Simulation summary

When the Mössbauer hyperfine parameters of 193Ir in Ga6PdIrBa2 (R-3m, No. 166) is calculated with r²SCAN, the Ir quadrupole splitting is 0.77 mm/s, the electric field gradient V_zz at Ir is 4.99 ×10²¹ V/m² and the electric field gradient asymmetry η at the iridium nucleus is 0.00. We ran r²SCAN on the Mössbauer hyperfine parameters of 197Au in Al6AuCuY2 (P4mm, No. 99) and found that its Au quadrupole splitting is -0.24 mm/s, its electric field gradient V_zz at Au is -2.30 ×10²¹ V/m² and its electric field gradient asymmetry η at the gold nucleus is 0.00. We ran r²SCAN on the Mössbauer hyperfine parameters of 193Ir in ZnIrY (Pnma, No. 62) and found that its Ir quadrupole splitting is 2.66 mm/s, its electric field gradient V_zz at Ir is 15.4 ×10²¹ V/m² and its electric field gradient asymmetry η at the iridium nucleus is 0.87. We ran r²SCAN on the 197Au Mössbauer spectrum of Zr2Au2Ga3 (Cmcm) and found that its Au quadrupole splitting is 1.70 mm/s, its electric field gradient V_zz at Au is 15.9 ×10²¹ V/m² and its electric field gradient asymmetry η at the gold nucleus is 0.20. When the Mössbauer hyperfine parameters of 197Au in Au2Mg2Sr (P4/mmm, No. 123) is calculated with r²SCAN, the Au quadrupole splitting is -1.75 mm/s, the electric field gradient V_zz at Au is -16.5 ×10²¹ V/m² and the electric field gradient asymmetry η at the gold nucleus is 0.00. We ran r²SCAN on the 193Ir Mössbauer spectrum of Zr3IrAl3Si2 (P-62m) and found that its Ir quadrupole splitting is -0.14 mm/s, its electric field gradient V_zz at Ir is -0.90 ×10²¹ V/m² and its electric field gradient asymmetry η at the iridium nucleus is 0.00. When the Mössbauer hyperfine parameters of 197Au in C14H20AuNS (P-1, No. 2) is calculated with r2SCAN+rVV10, the Au quadrupole splitting is -8.14 mm/s, the electric field gradient V_zz at Au is -76.4 ×10²¹ V/m² and the electric field gradient asymmetry η at the gold nucleus is 0.15. We ran r²SCAN on the 193Ir Mössbauer spectrum of MoNiIr2 (I4/mmm) and found that its Ir quadrupole splitting is 0.58 mm/s, its electric field gradient V_zz at Ir is 3.76 ×10²¹ V/m² and its electric field gradient asymmetry η at the iridium nucleus is 0.00.